DFT results

Crystal & Case & Method & Remark & Result \\
\hline
W on Si's site near the interface of SiO2 on Si(001) (model 3) & 1.4 Å into the amorphous SiO2 from interface 2, at a site bonded to 4 O, Fermi level at the VBM of Si, against bcc W and Si & HSE06 & one site in one model; includes a wider rearrangement of the stack; a hybrid's energy for a metal is a doubtful reference; not checked against measurements & defect formation energy in charge state -1 6.87 eV \\
interstitial hydrogen near the interface between amorphous La2O3 and the underlying amorphous SiO2 & 5.5 Å into the amorphous La2O3 from interface 1, bonded to 1 La + 1 O at charge +2, bonded to 4 La at charge -1, Fermi level at the VBM of amorphous La2O3, against H2 molecules & r²SCAN & one site in one model; includes a wider rearrangement of the stack; not converged with the cell's size; its depth differs with its charge; not checked against measurements & defect formation energy in charge state +1 -2.64 eV \\